Simulation summary

- hydroxylated monoclinic HfO2(001), with 7.6 bridging OH per nm², Cl atom (in Cl2Hf; bonded to Hf, and to Hf of the surface; accepting an H bond from O) of the adsorbed product of the step O-H* + O-HfCl3* → (O)2HfCl2* + HCl (earlier: HfCl4 binds at O-H and loses Cl as HCl), coverage 0.95 per nm²: HSE06 ΔSCF on r²SCAN+rVV10 geometries (remark: its lab check passed, but had no case like this; the product may have lower forms) Cl 2p3/2 core ionization energy (relative to the vacuum level of the surface with no adsorbate, calibrated using one experimental peak) 204.13 eV